anti-K2NiF4-type Ca<sub>4</sub>As<sub>2</sub>O(101), top layer CaO, then Ca and, on the other side, top layer Ca, then As by r²SCAN => mean surface energy γ 0.82 J/m2, average isotropic surface stress (positive = tensile) 0.3 N/m
CdS (cadmium sulfide) [R3m, rhombohedral], (10-14) surface, top layer Cd, then S and, on the other side, top layer Cd, then Cd and S by r²SCAN+rVV10 => mean surface energy γ 0.69 J/m2, height of occupied surface states above the valence-band maximum (VBM) 0.21 eV, average isotropic surface stress (positive = tensile) -0.1 N/m
BaSi7P10 [P1], (001) surface, ending in half a plane of P over P and Ba and, on the other side, ending in half a plane of P over Si by r²SCAN => mean surface energy γ 0.77 J/m2, average isotropic surface stress (positive = tensile) 0.8 N/m
MnAuSb [F-43m], (111) surface, ending in Mn over Au and, on the other side, ending in Sb over Au by r²SCAN => mean surface energy γ 0.80 J/m2, average isotropic surface stress (positive = tensile) 1.0 N/m